First-principles data

Formula  Space group  Case  Method  Result
AsHLiY (111) surface  P4/nmm  -  r²SCAN+rVV10  surface energy per unit area 1.16 J/m^2
TaNb2B6  P6/mmm  (10-13) surface  r2SCAN  surface energy per unit area 1.78 J/m^2
KMgP  P4/nmm  -  r2SCAN  bulk elastic modulus 33 GPa
Cd₃SeTe₂  Cc  -  HSE06  theoretical direct gap E_g^dir 1.47 eV; theoretical E_g^SOC 1.23 eV